Computed values

CdBe2Se3 (Fdd2, #43), Se-on-Cd antisite / r²SCAN with HSE06 band edges (remark: further charges may be stable) / number of unpaired electrons in the +2 charge state: 0.00 / number of unpaired electrons in the +1 charge state: 1 / number of unpaired electrons in the 0 charge state: 0.00 / number of unpaired electrons in the -2 charge state: 0.00
Bi6HfO8(PO4)2 (C2, #5), Bi-on-Hf antisite / r²SCAN with HSE06 band edges / zero-phonon energy for hole capture at a centre of charge -3: 3.89 eV / relaxation energy for hole capture in charge state -3: 0.83 eV / mean phonon energy of the q → q + 1 hole-capture transition with q = -3: 44 meV / classical NMP hole-capture barrier (initial charge state -3): 2.79 eV / peak photon energy emitted if hole capture by the -3 charge state is radiative: 3.05 eV / emission bandwidth at 300 K for hole capture by a center of charge -3: 0.54 eV
Heusler Ru2TiSn (Fm-3m), (100) surface, ending in half a plane of Ru over TiSn, from the bulk band edges / HSE06 / electron affinity χ: 2.38 eV
In2TeSe2 (I41md, #109), neutral vacant Se site, Se-rich chemical potentials / r²SCAN+rVV10 / energy of formation: 1.92 eV
La8CoRuRh2 (P2/m, #10), (010) slab, outermost layer a half-occupied layer of La2Rh, subsurface La2Co / r2SCAN / WF: 2.74 eV
wurtzite GaN (P63mc), F on N's site next to Si on Ga's site / r2SCAN / E(+3/+1) - E_VBM: 1.49 eV
In0.745Sb0.255P (F-43m), random alloy / r²SCAN+rVV10 (remark: The cell didn't keep the structure that is given, since its atoms moved up to 1.5 Å from their sites, so its values are those of a distorted form) / mixing energy: 7.5 meV per atom / solid-solution interaction parameter W: 0.079 eV per shared site / theoretical density: 4.77 g/cm^3 / deviation from Vegard's law, (V − V_Vegard)/V_Vegard: -3.4 %
Pb2B2O5 (P1, #1), C dopant on an O site, 1a site at x = 0.9, y = 0.43, z = 0.41, growth conditions giving the lowest defect formation energy / r²SCAN with HSE06 band edges (remark: further charges may be stable) / E_form at the VBM (q = -2): 9.22 eV